DFT results

SrLaAuSe3 (space group Cmcm) by DFT-HSE06 -> electronic contribution to the dielectric constant 6.93, refractive index (RI) 2.63, birefringence magnitude 0.129, reflectance R (hν < E<sub>g</sub>) 0.202, electronic contribution to the polarizability 25.5 Å³ per formula unit